Calculated properties

At the r2SCAN+rVV10 level, glassy Ta17.6Zn12Hf4.8O65.6 (remark: a learned potential made the glass) shows a density of 7.645 g/cm3, an elastic modulus of 102 GPa, a cation coordination number (mean) of 5.43, an average distance between bonded atoms of 2.002 Å and a ΔE_form of -2.79 eV per atom.

At the r2SCAN+rVV10 level, amorphous Si34Ge29Al28P9 oxide (remark: a learned potential made the glass) shows a density of 2.806 g/cm3, an elastic modulus of 59.1 GPa, a cation coordination number (mean) of 4.03, an average distance between bonded atoms of 1.687 Å and a ΔE_form of -2.56 eV per atom.

According to r2SCAN+rVV10, glassy Si27.9Ca10.8O50.9N10.4 (remark: a learned potential made the glass) has a density of 2.655 g/cm3, an elastic modulus of 79.0 GPa, a cation coordination number (mean) of 4.57, an average distance between bonded atoms of 1.940 Å and a ΔE_form of -2.74 eV per atom.

At the r2SCAN+rVV10 level, amorphous Hf70La23Y7 oxynitride with 43% N (remark: a learned potential made the glass) shows a density of 8.501 g/cm3, an elastic modulus of 122 GPa, a cation coordination number (mean) of 5.87, an average distance between bonded atoms of 2.241 Å and a ΔE_form of -2.83 eV per atom.

At the r2SCAN+rVV10 level, amorphous Ta50Ti22Ge20Nb8 oxide (remark: a learned potential made the glass) shows a density of 5.798 g/cm3, an elastic modulus of 76.2 GPa, a cation coordination number (mean) of 5.17, an average distance between bonded atoms of 1.905 Å and a ΔE_form of -2.80 eV per atom.

According to r2SCAN+rVV10, glassy Al25.7Si15.1O40.3N19 (remark: a learned potential made the glass) has a density of 2.949 g/cm3, an elastic modulus of 157 GPa, a cation coordination number (mean) of 4.21, an average distance between bonded atoms of 1.778 Å and a ΔE_form of -2.44 eV per atom.

At the r2SCAN level, melt-quenched amorphous iron-cobalt-boron (49 at.% Fe, 36 at.% Co and 15 at.% B) (remark: a learned potential made the glass) shows a density of 7.862 g/cm3, an average CN of 12.4, an average distance between bonded atoms of 2.477 Å and a ΔE_form of 0.0204 eV per atom.

According to a learned potential, amorphous Si44Y28Mg20Ti8 oxynitride with 17% N has a density of 3.579 g/cm3, an atom density of 78.02 atoms/nm³ and a mean coordination number (CN) of cations of 4.994.

According to r2SCAN+rVV10, glassy Si21.2Al15.8Ca4.6O34.5N24 (remark: a learned potential made the glass) has a density of 2.974 g/cm3, an elastic modulus of 160 GPa, a cation coordination number (mean) of 4.39, an average distance between bonded atoms of 1.869 Å and a ΔE_form of -2.29 eV per atom.

According to r2SCAN+rVV10, glassy Ga17.2Sn16.5Zn3.7O62.5 (remark: a learned potential made the glass) has a density of 6.075 g/cm3, an elastic modulus of 129 GPa, a cation coordination number (mean) of 5.32, an average distance between bonded atoms of 2.000 Å and a ΔE_form of -1.85 eV per atom.

According to r2SCAN, melt-quenched amorphous cobalt-boron (89 at.% Co and 11 at.% B) (remark: a learned potential made the glass) has a density of 8.647 g/cm3, an average CN of 12.3, an average distance between bonded atoms of 2.438 Å and a ΔE_form of 0.0796 eV per atom.

According to r2SCAN+rVV10, amorphous In61Zn28Sn11 oxide (remark: a learned potential made the glass) has a density of 6.601 g/cm3, an elastic modulus of 109 GPa, a cation coordination number (mean) of 5.33, an average distance between bonded atoms of 2.115 Å and a ΔE_form of -1.72 eV per atom.